Computed values

| crystal | space group | system | method | lowest optical phonon frequency at Γ (imaginary shown as negative) [cm-1] |
|---|---|---|---|---|
| Pb4SSe2Te | P2/m | +1.6% equibiaxial strain in (001), other strain components zero | GFN1-xTB (tight binding) | -103.2 |
| TeSe3O8 | Ama2 | -2% uniaxial strain along [010] | rVV10 | -30.78 |